Crystal & System & Theory & Remark & Activation barrier from the adsorbed reactant [eV] \\
\hline
MoSi$_2$(112) surface reaction MoF$_6$* → MoF$_5$* + F* (tetragonal structure, Si-terminated slab, 16.9 at./nm² of preadsorbed Si) & surface cell area 1.24 nm² & RPBE//rev-vdW-DF2 & the layer rearranges into a lower form than its reference; the layer has a lower arrangement that the search missed; the surface itself rearranges; counts from the reactant's rearranged layer; only an estimate, as no saddle converged; further bonds break past the saddle; the top lies below the separated reactants or products & -0.11 \\